Task: estimate the r2SCAN+rVV10 result for a neutral Pb atom on Si's site in chlorine-passivated silicon (001) surface with 2×1 periodicity (surface supercell of 2.36 nm²).
Answer: mean Pb-host bond distance (Pb in the 6th atomic layer) 2.57 Å and mean length of the Pb atom's bonds to the host (in the ninth atomic layer) 2.57 Å